DFT results

La2Au4InGa3 (P-4m2) / r²SCAN / shear modulus 29.5 GPa / Young's modulus 80.3 GPa / Poisson coefficient 0.36 / ρ$_{calc}$ 10.7 g/cm3 / bulk modulus B 96.5 GPa / universal elastic anisotropy index 0.77
Ba8RhPt2Zn (P2/m) / r²SCAN / 5d-projected local density of states at the Fermi level per eV per barium atom 0.49 / 4d-projected local density of states at the Fermi level per eV per rhodium atom 0.11 / 5d-projected local density of states at the Fermi level per eV per platinum atom 0.050 / 3d-projected local density of states at the Fermi level per eV per zinc atom 0.002